Simulation summary

compound & symmetry & case & functional & result \\
\hline
ZrTl2Cl4Br2 & C2/m, No. 12 & sulfur-on-bromine substitution, 1 in 8 & r2SCAN meta-GGA & net magnetic moment of the simulation cell (spin only) 1 Bohr magnetons; highest spin magnetic moment among all atomic sites 0.620 Bohr magnetons \\
InAg4 & R-3m, No. 166 & (0001) slab, 11.7 Å film & DFT (PBEsol) & E_vac − E_F 4.6 eV \\
SrMoNiP2 & I-4m2 & - & DFT (PBEsol) & a 3.895 Å; c-axis lattice parameter 11.82 Å; mass per unit volume 5.633 g cm⁻³; average nearest-neighbor distance ⟨d_NN⟩ 2.505 Å; minimum atomic pair distance r_min 2.323 Å \\
A15 Nb3Ge & Pm-3n & - & r²SCAN+D3(BJ)-ATM & N(E) within ~0.4 eV of E_F 1.055 states/eV per atom \\
ZrRu17 & C2/m & close pair & GFN1-xTB (tight binding) & defect pairing energy (negative when pairing is favourable) 0.621 eV \\
Rb2VCl4Br2 & I4/mmm & (101) surface, 11.5 Å film & r²SCAN+D3(BJ)-ATM & total magnetic moment per atom 0.1 Bohr magnetons per atom \\
Mg14CrGa & P-6m2 & - & v2-sregTM & N(E) within ~0.4 eV of E_F 0.388 states/eV per atom; spin polarization near E_F -7.70 %; highest spin magnetic moment among all atomic sites 3.817 Bohr magnetons \\
Ag4SiSe4 & Cm & (010) surface, 8.8 Å film & HSE06 hybrid DFT & calculated VBM–CBM gap 0.9 eV \\
Ni4ZnAl & C2/m & (100) surface, 11.5 Å film & r2SCAN meta-GGA & surface energy 2.4 J m⁻² \\
AuSr2Sb & Fm-3m, No. 225 & - & HISS+SOC & calculated lowest direct band-gap energy E_dir 0.778 eV \\
TaW4 & I4/m & (100) surface, 14.2 Å film & EAM (force field) & surface energy 2.8 J m⁻² \\
In4HgP4S & R3m, No. 160 & cadmium-on-indium substitution (site 2 of 4), 1 in 16 & r2SCAN meta-GGA & a 4.167 Å; c-axis lattice parameter 51.44 Å; mean dopant–neighbour distance over the 4 closest atoms 2.554 Å; ΔV/V (per-atom volumes) -0.102 % \\
GaScO3 & R3, No. 146 & neutral gallium self-interstitial, 40-atom cell & r2SCAN meta-GGA & net magnetic moment of the simulation cell (spin only) 1 Bohr magnetons; highest spin magnetic moment among all atomic sites 0.108 Bohr magnetons \\
Y2Zr2O7 & C2/m & N substituting for O (4-fold site), 1 in 21 & DFT-LDA & net magnetic moment of the simulation cell (spin only) 1 Bohr magnetons; highest spin magnetic moment among all atomic sites 0.785 Bohr magnetons \\
Zn2AgY3 & P4/mmm, No. 123 & (110) slab, 10.0 Å film & PET-OMAD-S (machine-learned potential) & surface energy 1.0 J m⁻² \\
PtZrSe4 & C2/m, No. 12 & iodine-on-selenium substitution (next to 3 Pt), 1 in 24 & r²SCAN+D3(BJ) & substitution energy 0.7 eV \\
In3AuCo & P3m1, No. 156 & (11-20) slab, 6.7 Å film & r²SCAN+rVV10 & surface energy 1.1 J m⁻² \\
SmOBr & P4/nmm, No. 129 & (100) slab, 3.9 Å film & DFT (PBEsol) & E_vac − E_F 5.7 eV \\
TiCl2 & R3m & sheet, 2 layers & r²SCAN+D3(BJ) & ionisation energy 4.4 eV \\
RuY6I10 & P-1, No. 2 & neutral argon interstitial defect, 34-atom cell, from the pure elements & DFT (PBEsol) & defect formation energy 1.0 eV \\
Ti2Si3 & P63/mmc, No. 194 & - & vdW-DF-C09 & N(E) within ~0.4 eV of E_F 0.552 states/eV per atom \\
BaCuSe2 & P4/nmm & (001) surface, 9.4 Å film & HSE12s & E_vac − E_F 5.4 eV \\
BaSi2 & P6/mmm, No. 191 & gold-on-silicon substitution, 12.5% Au & HSE06 hybrid DFT & N(E) within ~0.4 eV of E_F 0.338 states/eV per atom \\
CrAsSe & P213, No. 198 & (001) slab, 9.0 Å film & HSE06 hybrid DFT & total magnetic moment per atom 1.0 Bohr magnetons per atom \\